{"compound": "CN5V6", "space_group": "P2/m", "system": "+1% biaxial strain in the (001) plane", "method": "DFT (PBEsol)", "volume per atom [Å3/atom]": 8.6}
{"compound": "marcasite-type RuSb2", "space_group": "Pnnm", "system": "+1.5% biaxial strain in the (100) plane", "method": "DFT (PBE)", "remark": "without LO-TO splitting", "highest optical phonon frequency at Γ [1/cm]": 227}
{"compound": "HfTi3O8", "space_group": "Immm", "system": "+1.5% uniaxial strain along [010]", "method": "hybrid DFT (HSE06)", "calculated minimum vertical band gap [eV]": 3.656}
{"compound": "Ge5Pb3S3Se5", "system": "ultrathin sheet, on the lattice of Sn3Ge5S3Se5", "method": "r²SCAN+rVV10", "direction-averaged hole mass mh (harmonic mean) [m₀]": 0.295}